First-principles data

According to r2SCAN, an O atom (bonded to 1 Ga and 3 Zn; 3.19 Å from the defect) at an O vacancy (charge +2; the missing O was bonded to 2 Ga and 1 Zn; nearest metals Ga at 2.0 Å, Ga at 2.4 Å, Zn at 2.7 Å, Ga at 3.5 Å and Ga at 3.7 Å) in a-GaZnO (Ga:Zn = 1:1) (remark: such values missed their lab check; a learned potential made the glass) has a C_Q(¹⁷O) of 3.51 MHz and an electric-field-gradient (EFG) asymmetry η of 0.52.
At the LAK on r²SCAN geometries level, an O atom (bonded to 4 In; 3.31 Å from the defect) at interstitial H (charge -1; as a hydroxyl; nearest metals Ga at 2.4 Å, In at 2.5 Å, In at 2.6 Å, In at 2.6 Å and In at 2.9 Å) in a-InGaO (In:Ga = 2:1) (remark: such values missed their lab check; a learned potential made the glass; it may ionize in a larger cell; metals trap two of the electrons, and in HSE06 such forms are almost never as stable as charge +1; the sign means little, as η is near 1) shows a C_Q(¹⁷O) of -2.77 MHz.
At the r2SCAN level, an O atom (bonded to 1 Ga and 3 Zn; 3.24 Å from the defect) at an O vacancy with one H 2.5 Å away (charge -1; as H on metal; the missing O was bonded to 1 Ga and 2 Zn; the metals nearest to the vacant site are Zn at 1.3 Å, Ga at 1.7 Å, Ga at 2.8 Å, Zn at 2.9 Å and Zn at 3.4 Å) in amorphous indium gallium zinc oxide with an atomic ratio of In:Ga:Zn = 1:3:6 (remark: such values missed their lab check; a learned potential made the glass; metals trap two of the electrons, and in HSE06 such forms are almost never as stable as charge +1) shows a C_Q(¹⁷O) of 4.44 MHz and an electric-field-gradient (EFG) asymmetry η of 0.51.
At the HSE06 on r²SCAN geometries level, an O atom (bonded to 2 In, 1 Ga and 1 Zn; 2.52 Å from the defect) at an O vacancy holding one H (charge -1; as H on metal; the missing O was bonded to 1 In, 2 Ga and 1 Zn; nearest metals Ga at 1.5 Å, Zn at 1.7 Å, In at 2.4 Å, Ga at 2.5 Å and Ga at 2.9 Å) in amorphous InGaZnO4 (remark: such values missed their lab check; a learned potential made the glass; it may ionize in a larger cell; metals trap two of the electrons, and in HSE06 such forms are almost never as stable as charge +1; the sign means little, as η is near 1) shows a C_Q(¹⁷O) of -4.11 MHz.
At the LAK on r²SCAN geometries level, an O atom (bonded to 3 In and 1 Zn; 4.00 Å from the defect) at an O vacancy with one H 2.2 Å away (charge -1; as H on metal; the missing O was bonded to 1 Ga and 2 Zn; the metals nearest to the vacant site are In at 1.6 Å, In at 1.8 Å, Ga at 2.5 Å, Zn at 2.6 Å and Zn at 3.2 Å) in amorphous In-Ga-Zn oxide (In:Ga:Zn = 2:1:3) (remark: such values missed their lab check; a learned potential made the glass; the structure isn't a minimum in HSE06; metals trap two of the electrons, and in HSE06 such forms are almost never as stable as charge +1; includes a lasting rearrangement of the glass) shows a C_Q(¹⁷O) of 3.62 MHz.
According to r²SCAN with semicore states, an O atom (bonded to 1 Ga and 2 Zn at 1.81 to 1.92 Å) (the higher in coupling of 2 such) in a-GaZnO (Ga:Zn = 1:5) (defect-free, quenched sample 6) (remark: such values missed their lab check; a learned potential made the glass) has a C_Q(¹⁷O) of 4.29 MHz.
At the HSE06 on r²SCAN geometries level, an O atom (of a hydroxyl; neighbours Ga at 1.83 Å (which has 4 O), Zn at 2.01 Å (5 O); H at 1.008 Å; 1.01 Å from the defect) at interstitial H (charge +1; as a hydroxyl; nearest metals Ga at 2.3 Å, Ga at 2.4 Å, Zn at 2.5 Å, Zn at 2.6 Å and Ga at 3.1 Å) in amorphous indium gallium zinc oxide with an atomic ratio of In:Ga:Zn = 1:4:1 (remark: such values missed their lab check; a learned potential made the glass) shows a C_Q(¹⁷O) of 5.60 MHz and an electric-field-gradient (EFG) asymmetry η of 0.44.
According to r²SCAN with semicore states, an O atom (bonded to 1 In and 3 Zn at 1.94 to 2.11 Å) in a-InZnO (In:Zn = 1:3) (defect-free, quenched sample 6) (remark: such values missed their lab check; a learned potential made the glass) has a C_Q(¹⁷O) of 2.06 MHz.
According to r2SCAN, an O atom (bonded to 2 In, 1 Ga and 1 Zn; 2.83 Å from the defect) at interstitial H (charge -1; as a hydroxyl; nearest metals In at 2.6 Å, Zn at 2.6 Å, In at 2.7 Å, Ga at 2.8 Å and Ga at 3.0 Å) in amorphous indium gallium zinc oxide with an atomic ratio of In:Ga:Zn = 3:2:1 (remark: such values missed their lab check; a learned potential made the glass; it may ionize in a larger cell; metals trap two of the electrons, and in HSE06 such forms are almost never as stable as charge +1) has a C_Q(¹⁷O) of -2.26 MHz and an electric-field-gradient (EFG) asymmetry η of 0.48.
At the HSE06 on r²SCAN geometries level, an O atom (bonded to 3 Ga; 3.83 Å from the defect) at an O vacancy (charge 0; the missing O was bonded to 3 Ga; nearest metals Ga at 1.4 Å, Ga at 1.7 Å, Ga at 2.5 Å, Ga at 3.3 Å and Ga at 3.4 Å) in amorphous Ga2O3 (remark: such values missed their lab check; a learned potential made the glass) shows a C_Q(¹⁷O) of 4.84 MHz.
According to r2SCAN, an O atom (bonded to 3 In and 1 Zn; 3.90 Å from the defect) at an O vacancy (charge +2; the missing O was bonded to 2 In and 2 Zn; nearest metals In at 2.0 Å, In at 2.2 Å, Zn at 2.6 Å, Zn at 2.9 Å and Zn at 3.1 Å) in amorphous indium gallium zinc oxide with an atomic ratio of In:Ga:Zn = 3:1:1 (remark: such values missed their lab check; a learned potential made the glass; includes a lasting rearrangement of the glass) has a C_Q(¹⁷O) of 3.22 MHz and an electric-field-gradient (EFG) asymmetry η of 0.39.
According to r2SCAN, an O atom (bonded to 3 Ga; 3.19 Å from the defect) at an O vacancy (charge +2; the missing O was bonded to 3 Ga; nearest metals Ga at 1.9 Å, Ga at 1.9 Å, Ga at 2.0 Å, Ga at 3.5 Å and Ga at 3.6 Å) in a-InGaO (In:Ga = 1:5) (remark: such values missed their lab check; a learned potential made the glass) has a C_Q(¹⁷O) of 6.75 MHz and an electric-field-gradient (EFG) asymmetry η of 0.32.
According to r2SCAN, an O atom (bonded to 3 In; to 3 In and 1 Zn without the defect; 1.52 Å from the defect) at interstitial H (charge +1; as a hydroxyl; nearest metals In at 2.6 Å, In at 2.7 Å, In at 2.7 Å, Zn at 2.8 Å and In at 2.9 Å) in a-InZnO (In:Zn = 2:1) (remark: such values missed their lab check; a learned potential made the glass; includes a lasting rearrangement of the glass) has a C_Q(¹⁷O) of 2.90 MHz and an electric-field-gradient (EFG) asymmetry η of 0.73.
According to LAK on r²SCAN geometries, an O atom (bonded to 3 In and 1 Zn at 2.07 to 2.30 Å) in a-InZnO (In:Zn = 1:1) (defect-free, quenched sample 5) (remark: such values missed their lab check; a learned potential made the glass) has a C_Q(¹⁷O) of 3.36 MHz.
According to LAK on r²SCAN geometries, an O atom (bonded to 1 In, 1 Ga and 1 Zn; 3.58 Å from the defect) at interstitial H (charge -1; as a hydroxyl; nearest metals In at 2.6 Å, In at 2.7 Å, Ga at 2.7 Å, In at 2.8 Å and In at 3.0 Å) in amorphous indium gallium zinc oxide with an atomic ratio of In:Ga:Zn = 2:1:2 (remark: such values missed their lab check; a learned potential made the glass; it may ionize in a larger cell; metals trap two of the electrons, and in HSE06 such forms are almost never as stable as charge +1; includes a lasting rearrangement of the glass) has a C_Q(¹⁷O) of 5.56 MHz.
According to r2SCAN, an O atom (bonded to 2 In and 2 Zn; to 2 In and 1 Ga without the defect; 3.05 Å from the defect) at interstitial H (charge -1; as a hydroxyl; nearest metals Ga at 2.3 Å, Zn at 2.4 Å, Zn at 2.7 Å, In at 2.8 Å and Ga at 2.8 Å) in amorphous indium gallium zinc oxide with an atomic ratio of In:Ga:Zn = 1:3:2 (remark: such values missed their lab check; a learned potential made the glass; metals trap two of the electrons, and in HSE06 such forms are almost never as stable as charge +1; includes a lasting rearrangement of the glass; the sign means little, as η is near 1) has a C_Q(¹⁷O) of -3.74 MHz and an electric-field-gradient (EFG) asymmetry η of 1.